Simulation summary

bare (111) slab of bixbyite-phase In2O3, S atom (in SH; bonded to H, and to 2 In of the surface) of reacted H2S (split into SH (on In) and H (on O)), θ = 0.56 nm⁻²; HSE06 ΔSCF on r2SCAN+rVV10 geometries (remark: not checked against measurements; other products may be lower); shift in S 2p3/2 core ionisation energy relative to sulfur attached to 2 H in H2S gas -2.85 eV